DFT results

r2SCAN run on Ca₂ZnIn₃ (space group No. 8) finished: electron-phonon coupling constant λ = 0.387, electron mean free path λ (300 K) = 8.223 nm
r2SCAN run on MnP-type NiSi (space group No. 62), +2.25% uniaxial strain along [010] finished: electron-phonon coupling constant λ = 0.200, electron mean free path λ (300 K) = 16.29 nm